## VSSe (space group P-6m2), spins alternating (0001) planes
PBE+D3(BJ) results
density: 5.044 g/cm3
⟨dNN⟩: 2.413 Å

## CsCl-type CaHg (space group Pm-3m)
PBEsol results
density: 7.756 g/cm3
⟨dNN⟩: 3.223 Å
cell parameter a: 3.721 Å
⟨dNN⟩ (Ca site, 8-fold coordination): 3.223 Å
experiment: a = 3.758 Å (CsCl type)

## K4Ga4SSe7 (space group P3m1)
r2SCAN+D3(BJ) results
density: 3.601 g/cm3
⟨dNN⟩: 2.759 Å
cell parameter a: 3.895 Å
c-axis lattice parameter: 35.81 Å
⟨dNN⟩ (K site, 4-fold coordination): 3.219 Å

## LiI (space group Fm-3m)
r2SCAN results
density: 4.127 g/cm3
⟨dNN⟩: 2.997 Å
cell parameter a: 5.995 Å
⟨dNN⟩ (Li site, 6-fold coordination): 2.997 Å
experiment: density = 4.061 g/cm³ (single crystal, 298 K), a = 6 Å (rock salt, X-ray diffraction)

## Ru3AgS3 (space group P63/m)
LDA results
density: 7.875 g/cm3
⟨dNN⟩: 2.421 Å
cell parameter a: 7.579 Å
c-axis lattice parameter: 4.300 Å
⟨dNN⟩ (Ru site, 11-fold coordination): 2.590 Å

## GaVO4 (space group Cmmm)
PBEsol results
density: 5.188 g/cm3
⟨dNN⟩: 1.875 Å
cell parameter a: 6.288 Å
lattice constant b: 6.586 Å
c-axis lattice parameter: 2.854 Å
⟨dNN⟩ (Ga site, 6-fold coordination): 1.971 Å

## Ca4In2Mn2O11 (space group P4/mmm)
PBE results
remark: not the ground state
density: 4.677 g/cm3
⟨dNN⟩: 2.076 Å
cell parameter a: 5.626 Å
c-axis lattice parameter: 7.580 Å
⟨dNN⟩ (In site, 5-fold coordination): 2.059 Å

## Hg3SeTe2 (space group C2221)
r2SCAN results
density: 7.731 g/cm3
⟨dNN⟩: 2.738 Å
cell parameter a: 6.448 Å
lattice constant b: 19.29 Å
c-axis lattice parameter: 6.465 Å

## Mn3SnC (space group P-4m2)
PBE results
density: 8.083 g/cm3
⟨dNN⟩: 2.119 Å
cell parameter a: 3.951 Å
c-axis lattice parameter: 3.890 Å
⟨dNN⟩ (C site, 6-fold coordination): 1.965 Å

## Sn4PbGe5 (space group R3m)
r2SCAN results
density: 5.882 g/cm3
⟨dNN⟩: 2.617 Å
cell parameter a: 4.362 Å
c-axis lattice parameter: 53.72 Å
⟨dNN⟩ (Pb site, 4-fold coordination): 2.755 Å

## VWO5 (space group Pmc21)
PBEsol results
density: 4.801 g/cm3
⟨dNN⟩: 1.777 Å
cell parameter a: 3.440 Å
lattice constant b: 5.450 Å
c-axis lattice parameter: 11.61 Å
⟨dNN⟩ (V site, 5-fold coordination): 1.836 Å

## GeSiPAs (space group R3m)
rev-vdW-DF2 results
density: 4.057 g/cm3
⟨dNN⟩: 2.320 Å
cell parameter a: 3.327 Å
c-axis lattice parameter: 26.47 Å
average distance from the Ge site to its first coordination shell: 2.465 Å

## Sr2ZrMnO6 (space group P4/mmm)
PBE results
remark: not the ground state
density: 5.411 g/cm3
⟨dNN⟩: 2.117 Å
cell parameter a: 5.607 Å
c-axis lattice parameter: 4.074 Å
⟨dNN⟩ (Mn site, 6-fold coordination): 1.939 Å

## Sc2InN3 (space group C2/m), C2/m-ordered, unlike-pair fraction 50%
PBE results
density: 5.666 g/cm3
⟨dNN⟩: 2.257 Å
cell parameter a: 16.79 Å
lattice constant b: 3.245 Å
c-axis lattice parameter: 5.621 Å
angle between the a and c axes of the conventional cell: 109.2 degrees

## Ni4HCl (space group P2/m)
PBE results
density: 6.087 g/cm3
⟨dNN⟩: 1.889 Å
cell parameter a: 4.002 Å
lattice constant b: 2.808 Å
c-axis lattice parameter: 6.837 Å
angle between the a and c axes of the conventional cell: 105.6 degrees

## GdAuAl3 (space group I4mm)
PBEsol results
density: 7.458 g/cm3
⟨dNN⟩: 2.614 Å
cell parameter a: 4.203 Å
c-axis lattice parameter: 10.97 Å
⟨dNN⟩ (Au site, 5-fold coordination): 2.514 Å